First-principles data

With r2SCAN, we obtain for Br substituting for B in WB (space group C2/c) (1 in 14) a density of states N(E) averaged over approximately E_F ± 0.4 eV of 0.354 states/eV per atom. With r²SCAN+SOC, we obtain for LaRhSn₅ (space group P4/mmm) a density of states N(E) averaged over approximately E_F ± 0.4 eV of 0.465 states/eV per atom.